Calculated properties

gaseous BCl2(OSiH3), name: dichloro(siloxy)borane by ωB97X-D3(BJ) → shortest B–Cl bond length (central atom to ligand) 1.752 Å, longest B(center)–Cl(ligand) distance 1.767 Å, internuclear separation R(B–O) 1.336 Å, Cl–B–Cl valence angle 119 deg, smallest angle between B–Cl and B–O bonds at the same B atom 120 deg, largest Cl–B–O bond angle 121 deg